Computed values

rev-vdW-DF2 predicts that the reaction Ta(NH2)F* → TaF* + NH2* on N-terminated ε-TaN(10-11) (remark: this method puts whole depositions too far uphill) has a reaction energy at infinite separation of the adsorbed species of -0.06 eV.
LDA gives the rutile phase of TiO2 ((100) film at -2% biaxial strain, space group Pnnm, the ideal rutile cell's axes) (remark: not checked against measurements) a lattice constant a of 4.667 Å, a b-axis lattice constant of 4.460 Å, a lattice parameter c of 2.861 Å and a cell volume per formula unit of 29.78 Å^3.
PBEsol on HSE06 geometries gives O on P's site in zinc-blende InP in F-43m (charge 0, spin 1/2, about Td symmetry, nucleus: In with 4 P at 2.56 to 2.58 Å, 6.38 Å from the atom with the most spin, mean of 12 alike) (remark: the isotropic part lacks core polarization) an isotropic part of the ¹¹⁵In hyperfine interaction of 77.3 MHz and an axial hyperfine parameter b for indium-115 (with A∥ = a + 2b) of 2.50 MHz.
harmonic transition-state theory on r²SCAN+rVV10//rev-vdW-DF2 gives the reaction Al(N(CH3)2)F* → Al(N(CH3)2)* + F* on Al/Ir-terminated IrAl(110) (remark: the same calculation in rev-vdW-DF2 missed its lab check on barriers) a lg(k_fwd/s⁻¹) at 200 °C of -1.0, a lg(k_fwd/s⁻¹) at 300 °C of 1.6, a lg(k_fwd/s⁻¹) at 400 °C of 3.5 and a log10 of the backward rate constant in site⁻¹ s⁻¹ at 300 °C and unit coverages of 11.3.
r²SCAN + T-matrix and Boltzmann transport predicts that a B dopant on an Al site in zinc blende AlAs in F-43m, cubic (with 1 × 10²⁰ cm⁻³ of charge-neutral defects) (remark: this method missed its lab check) has an average defect scattering rate of 0.5 THz phonons from mass contrast alone of 0.00072 ns⁻¹, an average defect scattering rate of 1 THz phonons from mass contrast alone of 0.012 ns⁻¹, an average defect scattering rate of 1.5 THz phonons from mass contrast alone of 0.072 ns⁻¹, an average defect scattering rate of 2 THz phonons from mass contrast alone of 0.30 ns⁻¹, an average defect scattering rate of 3 THz phonons from mass contrast alone of 3.0 ns⁻¹ and an average defect scattering rate of 4 THz phonons from mass contrast alone of 4.4 ns⁻¹.
RPBE on rescaled r²SCAN geometries gives O migration by the interstitial mechanism in Cu in Fm-3m (remark: the same calculation in r2SCAN missed its lab check on diffusivities) an activation barrier for 3D migration neglecting zero-point vibrational energy of 0.45 eV and an activation energy for three-dimensional migration including r2SCAN zero-point energy of 0.45 eV.
LAK gives substitutional H on the O site in the W(001)/orthorhombic Hf0.5Zr0.5O2/W(001) stack (1.9 angstrom from the electrode's outer atomic plane at interface no. 1, bonding partners 2 Hf and 1 W, 7.5×10¹³ per square centimetre) (remark: one site in one model; only its sign was checked against measurements) a change in n-type Schottky barrier height, ΔSBH_n (positive with rising EWF) of 0.03 eV.
r²SCAN-D4//ωB97X-D3(BJ) predicts that gaseous Mo(NtBu)(NMe2)2 (name: (tert-butylimido)bis(dimethylamido)molybdenum) (remark: a ground state's spin is unsure) has an E(triplet) − E(singlet) of 0.02 eV.
HSE06 predicts that polar o-ZrO2 with 6.25% of the cations replaced by C (0 GPa, Zr30C2O64 quasirandom supercell, single configuration, single domain, 1-axis on the long axis, 3-axis on the polarization vector as defined from cubic fluorite) (remark: not checked against measurements) has an elastic constant C11 of 310 GPa, an elastic constant C22 of 359 GPa, an elastic constant C33 of 371 GPa, an elastic constant C23 of 121 GPa, an elastic constant C13 of 97 GPa and an elastic constant C12 of 113 GPa.
transition-state theory on rev-vdW-DF2//r²SCAN+rVV10 gives the reaction Hf(NMe2)4 → C8H23HfN4* + H* (by C-H scission; Hf(NMe2)4 = tetrakis(dimethylamido)hafnium) at a full inhibitor layer of isopropanol (bound by iPrOH → C3H7O* + ½ H2; 4.0 per nm²) on bare W(110) (1.48 nm² cell, gas at 10 Pa) (remark: not checked against measurements; with estimated vibrations) an Ea(from adsorbed state, 250 °C) in the Arrhenius rate law of 1.39 eV, a log10 of the rate constant from the adsorbed state in s⁻¹ at 250 °C of -4.9 and a log10 of the reaction probability per surface collision at 250 °C of -19.3.
r²SCAN+rVV10 predicts that a shorted capacitor of wurtzite Zn0.67Mg0.33O (0001) between Nb-ended NbN(111) electrodes (8 cation planes thick, ordered alloy with zigzag chains of the rarer cation, rock-salt NbN strained to fit the film, single domain, planes counted from the interface that the polarization points away from) (remark: not checked against measurements; an interface reacted) has a PDOS of cation plane 1 at the Fermi level of 0.064 per eV per cation, a PDOS of cation plane 2 at the Fermi level of 0.0061 per eV per cation, a PDOS of cation plane 3 at the Fermi level of 0.0021 per eV per cation, a PDOS of cation plane 4 at the Fermi level of 0.0015 per eV per cation, a PDOS of cation plane 5 at the Fermi level of 0.0015 per eV per cation and a PDOS of cation plane 6 at the Fermi level of 0.0023 per eV per cation.
optB86b-vdW predicts that an antiparallel SnS2 homobilayer switching from AbC AcB to AbC BaC stacking by interlayer sliding (anion sites in capitals, lowest plane first, at a biaxial strain of -2%) (remark: not checked against measurements) has an in-plane lattice constant held at that of the equally strained single layer of 3.596 Å, an electrostatic potential step change (top − bottom, in vacuum) of -20.7 mV, a 2D switchable OOP polarization (half the absolute change in dipole moment per area) of 0.092 pC/m, a monolayer 2D elastic constant C11 of 85.3 N/m and a monolayer 2D elastic constant C12 of 22.1 N/m.